Simulation summary

At the MPB, on r²SCAN+rVV10 with the gap of HSE06 level, monoclinic Ga₂Al₄Sb₃As₃ in #5 (remark: the shortest wavelength that was tried) shows a shortest wavelength at which a waveguide's dispersion is anomalous of 854 nm. At the MPB, on r²SCAN with the gap of HSE06 level, GaAl2BO6 in Pna21 shows a shortest wavelength at which a waveguide's dispersion is anomalous of 499 nm. At the MPB, on r²SCAN with the gap of HSE06 level, orthorhombic Be₂Si₃CN₄ in #36 shows a shortest wavelength at which a waveguide's dispersion is anomalous of 491 nm. At the MPB, on r²SCAN+rVV10 with the gap of HSE06 level, orthorhombic NaSiB₆ in #63 shows a shortest wavelength at which a waveguide's dispersion is anomalous of 569 nm. At the MPB, on r²SCAN with the gap of HSE06 level, BaLuYTiO6 in Pc shows a shortest wavelength at which a waveguide's dispersion is anomalous of 609 nm. At the MPB, on r²SCAN with the gap of HSE06 level, rhombohedral BeSn(BO₃)₂ in #148 shows a shortest wavelength at which a waveguide's dispersion is anomalous of 529 nm. According to MPB, on r²SCAN with the gap of HSE06, MgHfN2 in I41/amd (remark: the shortest wavelength that was tried) has a shortest wavelength at which a waveguide's dispersion is anomalous of 768 nm. According to MPB, on r²SCAN+rVV10 with the gap of HSE06, wurtzite BeTe in P63mc has a shortest wavelength at which a waveguide's dispersion is anomalous of 618 nm. At the MPB, on r²SCAN with the gap of HSE06 level, orthorhombic SrSnO3 in Pnma shows a shortest wavelength at which a waveguide's dispersion is anomalous of 657 nm. According to MPB, on r²SCAN with the gap of HSE06, gamma-BiB₃O₆ has a shortest wavelength at which a waveguide's dispersion is anomalous of 594 nm. At the MPB, on r²SCAN with the gap of HSE06 level, monoclinic TiSn₃Ge₄O₁₆ in #3 shows a shortest wavelength at which a waveguide's dispersion is anomalous of 619 nm. According to MPB, on r²SCAN with the gap of G0W0@r²SCAN, rhombohedral B₂₂P₃S₄ in #166 (gap: G0W0) has a shortest wavelength at which a waveguide's dispersion is anomalous of 492 nm. At the MPB, on r²SCAN with the gap of HSE06 level, LaB3O6 in P21 shows a shortest wavelength at which a waveguide's dispersion is anomalous of 482 nm. According to MPB, on r²SCAN+rVV10 with the gap of G0W0@r²SCAN, CuSi2N3 in Cmc21 (gap: G0W0) has a shortest wavelength at which a waveguide's dispersion is anomalous of 604 nm. According to MPB, on r²SCAN with the gap of HSE06, orthorhombic lithium scandium titanium oxide (LiScTi₂O₆) in #26 has a shortest wavelength at which a waveguide's dispersion is anomalous of 615 nm.